G0W0 with spin-orbit coupling gives Mg2CdTe3 [Cc, No. 9] a theoretical energy gap of 3.03 eV.
r2SCAN meta-GGA predicts that YMnGaO5 [Pbam, No. 55] has a bulk modulus B of 191 GPa.
r2SCAN meta-GGA predicts that LaC [I4/mmm] has a plasma frequency anisotropy ωp,mid/ωp,max along the principal axes of 1, a solar absorption efficiency of a flat surface of 45 %, a T_vis (daylight, 10 nm thick film) of 58 %, a plasmonic figure of merit −ε′/ε″ at 633 nm of 0.79, a R(633 nm) of 54 % and a difference in %R between polarizations (λ = 633 nm) of 51 points.
r2SCAN meta-GGA predicts that YMn4Ga4Al4 [I4/mmm, No. 139] has a shear elastic modulus of 62 GPa and a Young's modulus E of 150 GPa.
the Boltzmann equation for a metal (on r2SCAN's electron-phonon coupling, with PBEsol's spin-orbit correction) predicts that Sc5Te8 [C2/m, No. 12] has a conduction-electron mean free path at room temperature calculated with r2SCAN plus any correction for spin-orbit interaction of 8.8 nm, a resistivity due to phonon scattering at room temperature, calculated with the r2SCAN functional and any correction for spin-orbit interaction of 67.29 μΩ·cm, a ρ(300 K) for 8 nm × 8 nm wire (r2SCAN, SOC-corrected where applicable) of 109.8 μΩ·cm, a Drude relaxation time at room temperature (r2SCAN, with any spin-orbit correction) of 20.7 fs, a ratio of the resistivity along the least conductive direction to that along the most conductive of 2.18 and a ρel-ph (T = 300 K, lowest-resistivity direction) of 55.05 μΩ·cm.
HSE06+D3 predicts that Ho2S3 [Pnma, No. 62] (remark: 4f moments left out) has a net magnetization of 0.00 μ_B/atom.
DD-r2SCANH gives chalcopyrite BeSiP2 an energy by which the lowest direct gap exceeds the band gap with the DD-r2SCANH functional of 0.00 eV.
DFT (PBEsol) gives ScAlO3 [P6_3cm, No. 185] (temperature: 300) a maximum directional κ_lat at room temperature from the phonon BTE with PBEsol force constants of 17.39 W m-1 K-1, an orientation-averaged κph at room temperature with all elements monoisotopic, from PBEsol Boltzmann transport of 16.65 W m-1 K-1, a τ_4ph⁻¹/τ_tot⁻¹ of heat-carrying modes (300 K, BTE, PBEsol) of 3.3 %, a mean free path at which the normalised cumulative κph reaches 0.5 at room temperature in PBEsol BTE calculations of 59.4 nm, a lattice thermal conductivity along the a axis at room temperature from the Boltzmann transport equation with the PBEsol functional of 16.04 W m-1 K-1 and a lattice thermal conductivity along the b axis at room temperature from the Boltzmann transport equation with PBEsol of 16.04 W m-1 K-1.
r2SCAN meta-GGA predicts that the (111) face of VCo [Fd-3m, No. 227] has a vacuum work function of 3.64 eV.
r2SCAN meta-GGA predicts that Ti3GaC2 MAX phase has a ρel-ph (T = 300 K, lowest-resistivity direction) of 13.96 μΩ·cm.
r2SCAN+U predicts that MoP2O7 [C2] (remark: without scattering by spins) has a r2SCAN+U phonon thermal conductivity in the a direction at room temperature from Boltzmann transport theory of 10.23 W m-1 K-1, a b-axis κL at room temperature from the phonon BTE with r2SCAN+U of 4.43 W m-1 K-1, a lattice thermal conductivity along the c axis at room temperature (BTE, r2SCAN+U) of 9.64 W m-1 K-1, a largest principal value of the r2SCAN+U BTE lattice thermal conductivity tensor at room temperature of 11.13 W m-1 K-1 and an orientation-averaged κph at room temperature with all elements monoisotopic (Boltzmann transport, r2SCAN with a Hubbard U correction) of 7.95 W m-1 K-1.
r2SCAN meta-GGA gives monoclinic HfMo2O8 [C2/c, No. 15] a high-frequency dielectric constant ε∞ (r2SCAN) of 4.47.
r2SCAN meta-GGA gives Y2TiN3 [P-3m1, No. 164] a net magnetization of 0.00 μ_B/atom.
HSE06 hybrid DFT gives Mg4Se3S [R3m, No. 160] a net magnetization of 0.00 μ_B/atom.
Boltzmann equation in r2SCAN, with Hg's mass set to 65.4 gives Hg3BeS4 [I-42m] (temperature: 300, grain: 20, mass of: Hg, mass: 65.4) a directionally averaged κL at room temperature from the r2SCAN phonon BTE with one element's mass altered of 0.97 W m-1 K-1, a r2SCAN Boltzmann-transport lattice thermal conductivity κl along the best-conducting direction at room temperature after mass substitution on one element of 1.03 W m-1 K-1, a smallest principal component of the lattice thermal conductivity tensor at room temperature from the Boltzmann transport equation with r²SCAN and a modified mass for one element of 0.87 W m-1 K-1, a ratio of κph along the most conductive direction to that along the least conductive at room temperature with one element assigned a different mass (Boltzmann transport, r²SCAN meta-GGA) of 1.19, a direction-averaged κL at room temperature without isotope scattering (r2SCAN phonon BTE, modified atomic mass for one element) of 0.98 W m-1 K-1 and an average frequency-normalised phonon broadening at room temperature from Boltzmann transport in r2SCAN with a modified mass for one element of 7.71 %.
G₀W₀@r2SCAN gives Y2Zn3 [Cmcm, No. 63] an excited-electron lifetime at 2 eV from one-shot GW of 3.4 fs, a mean free path for inelastic scattering of 2 eV electrons at the G0W0 level of 1.5 nm, a mean free path for inelastic scattering of 5 eV electrons at the G0W0 level of 0.5 nm, a G0W0 hole lifetime at 2 eV of 2.0 fs and a hole IMFP at 2 eV (G0W0) of 1.1 nm.
r2SCAN meta-GGA gives Lu3SbO7 [Cmcm, No. 63] a ρ_calc of 9.08 g/cm³, an energy relative to the most stable decomposition products of -27 meV atom⁻¹ and a crystal binding energy relative to isolated atoms of 6.42 eV/atom.
linear response in r2SCAN gives Ti3Nb2Ge3 [P63/mcm] an electron-phonon coupling constant of 0.43.
G₀W₀@r2SCAN gives Ta3S4 [P6_3/m, No. 176] a G0W0/r2SCAN relative band narrowing at EF of -3 %, an occupied band width W_occ (G0W0 starting from r²SCAN) of 8.52 eV and a G_0W_0(r²SCAN) QP spectral weight Z at the Fermi energy of 0.682.
HSEsol gives InAlTe3 [Cc] a ΔHf of -0.47 eV/atom.
r2SCAN+rVV10 predicts that Hf2ReAg [P4/mmm, No. 123] has a net magnetization of 0.00 μ_B/atom.
r2SCAN meta-GGA predicts that the (107) face of Mg3Ag2 [I4/mmm, No. 139] has a vacuum work function of 3.83 eV.
r2SCAN meta-GGA predicts that KIr2O6 [P-31m, No. 162] has a mean atomic volume of 15.3 A^3/atom.
r2SCAN+rVV10 gives Sb5Se8 [F-43m, No. 216] a bulk modulus B of 32 GPa.